Calculated properties

Q: What does a mean-field microkinetic model on rev-vdW-DF2 (worse than guessing on published processes) give for thermal ALD of Ru on Ru(10-11) from Ru(CH2CHCHCH2)(PhEt), then H2O (doses: 10 Pa for 2 s then 100 Pa for 10 s, with 5 s purges, PhEt: ethylbenzene) (remark: this model missed its lab check; the precursor already loosens a ligand as it lands; the model has no sink for the precursor's carbon, so any that stays limits growth; no growth of Ru, with solid C favoured; that may be false, as this functional puts deposition too far uphill)?
A: The net Ru growth per cycle (100 °C) is 0.00 atoms/nm² and the net Ru growth per cycle (200 °C) is 0.00 atoms/nm².